Simulation summary

compound; system; method; remark; result
rutile TiO2 with 2 In for Ti and 2 F for O in 8 formula units; lowest arrangement found, stress-free, space group Amm2; r2SCAN+rVV10; not checked against measurements; "effective coordination number of In 6; largest displacement of In from its ideal site 0.07 Å; largest displacement of F from its ideal site 0.00 Å; largest displacement of O from its ideal site 0.16 Å"
indium and niobium co-doped HfO2, monoclinic P21/c polymorph, 12.5% and 12.5% of cation sites respectively; stress-free, one quasi-random Hf24In4Nb4O64 cell; r2SCAN+rVV10; -; "effective coordination number of In 6.5; mean bond length of In 2.181 Å; effective coordination number of Hf 6.7; mean bond length of Hf 2.124 Å; effective coordination number of Nb 6.4; mean bond length of Nb 2.039 Å"